formula & case & theory & remark & smallest-magnitude principal value of the ⁵¹V hyperfine tensor [MHz] & intermediate-magnitude principal value of the ⁵¹V hyperfine tensor [MHz] & principal ⁵¹V hyperfine coupling constant of largest magnitude [MHz] & core-polarization contribution to the isotropic ⁵¹V hyperfine coupling constant [MHz] \\
\hline
3C-SiC & substitutional vanadium on the Si site, 3C polytype, charge 0, spin 1/2, about D2d symmetry, nucleus: V with 4 C at 1.96 Å, part of the defect and with the most spin & HSE & transition-metal guests' couplings missed their lab check; the orbital term is left out, and may be large & 33.0 & 33.0 & -250 & -250 \\
zircon-type HfSiO$_4$ & substitutional vanadium on the Hf site, charge -2, spin 3/2, about C2v symmetry, nucleus: V with 6 O at 2.12 to 2.22 Å, part of the defect and with the most spin & HSE & transition-metal guests' couplings missed their lab check; the orbital term is left out, and may be large & -147 & -156 & -164 & -231 \\